{"formula": "wurtzite GaN", "sg": "P63mc", "case": "Mn on Ga's site next to Zn on Ga's site, charge +1, spin 1, about Cs symmetry, nucleus: Ga with 4 N at 1.93 to 2.03 Å, 3.2 Å from the atom with the most spin", "xc": "PBEsol on HSE06 geometries", "remark": "the isotropic part lacks core polarization", "isotropic ⁶⁹Ga hyperfine coupling a [MHz]": 23.1, "axial ⁶⁹Ga hyperfine coupling b (A∥ = a + 2b) [MHz]": 1.96}
{"formula": "beta-Ga₂O₃", "sg": "C2/m", "case": "Si replacing Ga adjacent to Li replacing Ga, charge +1, spin 1, on the Ga site with 4 O at a mean 1.84 Å and the Ga site with 4 O at a mean 1.84 Å, about C1 symmetry, nucleus: Ga with 4 O at 1.82 to 1.90 Å, 3.52 Å from the atom with the most spin", "xc": "r²SCAN on HSE06 geometries", "remark": "the isotropic part lacks core polarization; in a test radical the isotropic part was over 25% off the all-electron value", "isotropic ⁶⁹Ga hyperfine coupling a [MHz]": -40.7, "axial ⁶⁹Ga hyperfine coupling b (A∥ = a + 2b) [MHz]": 0.74}
{"formula": "zinc-blende GaAs", "case": "Pd replacing Ga, charge -1, spin 1, about C3v symmetry, nucleus: Ga with 4 As at 2.41 to 2.47 Å, 3.95 Å from the atom with the most spin, mean of 3 alike", "xc": "DD-PBE0 on HSE06 geometries", "remark": "the ground state is unsure; sensitive to the k-mesh; the isotropic part lacks core polarization", "isotropic ⁶⁹Ga hyperfine coupling a [MHz]": 28.0, "axial ⁶⁹Ga hyperfine coupling b (A∥ = a + 2b) [MHz]": 2.03}